Calculated properties

hybrid DFT (HSE06) run on zinc-blende GaAs (space group F-43m), point defect Ta_Ga, defect charge +1, spin magnetic moment 1 μB (remark: from a small supercell, whose images affect the defect strongly; rough, as its distortion may be an artifact of one k-point; the force constants are rough) finished: spring constant along the Ta–As axis for each of the 4 nearest As atoms = 9.5 eV/Å²